Ag2MgSiO4 [I-42m, tetragonal] by r²SCAN+rVV10 → calculated band gap 1.20 eV
Rb2ZrClI3Br2 [Cm, monoclinic] by DFT (PBEsol) → lowest optical phonon at the zone centre (negative if imaginary) 17.92 cm⁻¹, mean electronic relative permittivity 3.961, long-wavelength refractive index (mean over directions) 1.990
LaAu2Cu2 [I4/mmm, tetragonal] by DFT (PBEsol) → volume 19.2 Å³/atom
PtRh5 [P-62m, hexagonal] by DFT (PBEsol) → phonon-limited resistivity at 300 K 11.4 μΩ cm
Ti2Ru [P4/mmm] by r²SCAN+rVV10 → density of states within about 0.2 eV of the Fermi level 0.826 states/eV per atom
In2C [P63/mmc, hexagonal] by DFT (PBEsol) → lowest optical phonon at the zone centre (negative if imaginary) 34.65 cm⁻¹
V2W2CN [I-4m2, tetragonal], at the lattice parameters of Ti2W2CN by DFT (r2SCAN) → resistivity times mean free path, ρλ (along c) 11.30 10⁻¹⁶ Ω m²
SnGeS2Se2 [C2/m] by rVV10 → lattice constant a 6.431 Å, lattice constant b 3.717 Å, lattice constant c 11.93 Å, density 4.813 g/cm³, mean distance to the nearest neighbour 2.625 Å, mean distance from Sn to its 6 nearest neighbours 2.619 Å
K2MgGeS4 [I-42m, tetragonal] by DFT (PBEsol) → energy of formation -1.07 eV/atom
ScPO4 [Cmmm, orthorhombic] by DFT (PBEsol) (remark: doubtful: two programs disagree under PBEsol) → energy of formation -2.56 eV/atom
Ta2NbCN2 [Cm, monoclinic] by revTPSS → calculated band gap 0.00 eV
NaAlSnTeSe3 [P1, triclinic] by hybrid DFT (HSE06) → calculated smallest direct gap 2.853 eV